Simulation summary

| formula | case | theory | remark | activation barrier from the separately adsorbed reactants [eV] |
|---|---|---|---|---|
| reaction Ru(chd)(CO)3* + O* → Ru(cyclo[CH2CHCHCHCHCH])(CO)3* + OH* on Ru(0001) precovered with 7.5 O per nm² | 1.59 nm² cell, chd: 1,3-cyclohexadiene | r2SCAN+rVV10//rev-vdW-DF2 | the same calculation in rev-vdW-DF2 missed its lab check on clean surfaces' barriers | 1.53 |
| *CH2CHCH2 + *O → *CH2CHCH + *OH on Mo(110) | - | r2SCAN+rVV10//rev-vdW-DF2 | the same calculation in rev-vdW-DF2 missed its lab check | 1.41 |
| *CH2C(O)CCHCHC + *O → *CHC(O)CCHCHC + *OH on Rh(211) | - | r2SCAN+rVV10//rev-vdW-DF2 | the same calculation in rev-vdW-DF2 missed its lab check; the slab's lower magnetic state isn't used | 1.38 |